First-principles data

Q: What does PBEsol give for a sheet of SnSSe (keeping the MoSSe lattice) (remark: doubtful)?
A: The work function φ is 4.99 eV.

Task: estimate the r²SCAN result for a sheet of ReMoSe$_4$ (keeping the MoReS$_4$ lattice).
Answer: work function φ 4.32 eV

Task: estimate the revPBE result for a sheet of Mn$_2$SbPSe$_6$ (remark: doubtful).
Answer: work function φ 4.81 eV

Q: What does PBE give for a sheet of ReZrSe$_4$?
A: The work function φ is 5.33 eV.

Q: What does PBE give for a sheet of HfSnS2Se2 (+1.5% biaxial strain in its plane) (remark: doubtful)?
A: The work function φ is 6.13 eV.

Q: What does PBEsol give for a sheet of ReMoWS$_6$ (uniaxial strain ε$_{yy}$ = +1.2%, y in-plane and ⊥ shortest lattice vector)?
A: The work function φ is 4.25 eV.

Q: What does PBE+D3(BJ) give for a sheet of C?
A: The work function φ is 4.41 eV.

Task: estimate the vdW-DF result for a sheet of NbFeSe$_4$.
Answer: work function φ 4.87 eV

Task: estimate the HSE03 result for a sheet of ZrWSe$_4$ (remark: doubtful: this k-mesh is coarse for a metal).
Answer: work function φ 5.82 eV

Q: What does PBEsol give for a sheet of NiFePBr (-1.6% uniaxial strain in its plane, at right angles to a shortest lattice vector) (remark: doubtful)?
A: The work function φ is 4.79 eV.

Q: What does PBE+rVV10L give for a sheet of MoReS2Te2 (remark: doubtful)?
A: The work function φ is 3.73 eV.

Q: What does BLYP give for a sheet of ZrMoSe$_2$Te$_2$ (remark: doubtful)?
A: The work function φ is 4.91 eV.

Q: What does PBEsol give for a sheet of MoSeTe?
A: The work function φ is 4.60 eV.

Task: estimate the rev-vdW-DF2 result for a sheet of SnNbSe$_2$Te$_2$ (remark: doubtful).
Answer: work function φ 5.16 eV

Task: estimate the revPBE result for a sheet of CrVCl$_6$.
Answer: work function φ 5.75 eV

Q: What does revPBE give for a sheet of CrSe$_2$?
A: The work function φ is 5.52 eV.

Task: estimate the PBE result for a sheet of TaS2.
Answer: work function φ 5.05 eV

Q: What does r²SCAN give for a nanosheet of HfMoSe₄ (same cell size and shape as VMoSe₄)?
A: The work function φ is 5.71 eV.

Task: estimate the LDA result for a sheet of TaSe$_2$ (keeping the VSe$_2$ lattice).
Answer: work function φ 5.08 eV

Q: What does PBEsol give for a sheet of NiO (-1.2% uniaxial strain in its plane, at right angles to a shortest lattice vector)?
A: The work function φ is 4.96 eV.

Q: What does r²SCAN give for a sheet of SnNbS$_4$ (remark: doubtful)?
A: The work function φ is 5.61 eV.

Q: What does PBEsol give for a sheet of NiOCl (keeping the CrOCl lattice)?
A: The work function φ is 6.06 eV.

Task: estimate the HSE06 result for a sheet of VSe$_2$ (remark: doubtful: this k-mesh is coarse for a metal).
Answer: work function φ 4.87 eV

Task: estimate the PBE result for a sheet of NbSe$_2$.
Answer: work function φ 4.91 eV

Q: What does PBE+rVV10L give for a sheet of FeGa2S4 (+1.5% biaxial strain in its plane)?
A: The work function φ is 4.41 eV.

Q: What does AM05 give for a sheet of MoNbS$_3$Se (under an in-plane biaxial strain of -1%) (remark: doubtful)?
A: The work function φ is 5.87 eV.

Q: What does PBEsol give for a sheet of WNbS$_4$ (uniaxial strain ε$_{yy}$ = +2%, y in-plane and ⊥ shortest lattice vector)?
A: The work function φ is 5.98 eV.

Task: estimate the PBEsol result for a sheet of ZrSeTe (keeping the TiSeTe lattice) (remark: doubtful).
Answer: work function φ 4.65 eV

Task: estimate the PBE result for a sheet of TaHfSe$_2$Te$_2$ (remark: doubtful).
Answer: work function φ 4.35 eV

Q: What does r²SCAN give for a sheet of RuBr3?
A: The work function φ is 5.72 eV.

Task: estimate the PBEsol result for a sheet of ReTiS$_4$.
Answer: work function φ 5.83 eV

Q: What does PBE give for a sheet of Zr$_2$PtHfTe$_8$?
A: The work function φ is 4.71 eV.